First-principles data

formula & symmetry & system & method & result \\
\hline
Rb4LiSn8TeI3Cl16 & P1 & - & HSEsol, of the electrons alone, at long wavelengths & real part of the refractive index 1.995; optical birefringence 0.445 \\
ZrCoBe & P63/mmc & - & r2SCAN+rVV10 & volumetric mass density 6.48 g cm⁻³; energy above the convex hull of competing phases 153 meV/atom; cohesive energy per atom 5.10 eV atom⁻¹; electronic DOS g(E$_{F}$) 0.57 per eV per atom \\
Ag$_{2}$Ni$_{4}$Mn$_{3}$Fe(PO$_{4}$)$_{6}$ & C2 & - & r2SCAN+U & calculated bandgap energy 2.81 eV \\
AgGa$_{2}$AsS$_{2}$ & I-4m2 & - & r²SCAN & rigidity modulus 28 GPa; modulus of elasticity in tension 73 GPa \\
EuO & Fm-3m & temperature: 600 & Boltzmann equation in the hybrid HSE06 & average phonon linewidth-to-frequency ratio at 600 K from the Boltzmann transport equation with HSE06 10.90 % \\
Rb$_{11}$Bi$_{5}$O$_{12}$ & Cm & - & r2SCAN+rVV10 & rigidity modulus 14 GPa; modulus of elasticity in tension 35 GPa \\
RbB$_{2}$PO$_{6}$ & Pna2$_{1}$ & (010)-oriented surface & r²SCAN & VBM depth below vacuum 6.32 eV \\
NiBeSi & F-43m & - & isotropic Eliashberg theory in r2SCAN & isotropic Eliashberg T$_{c}$ 10.4 K \\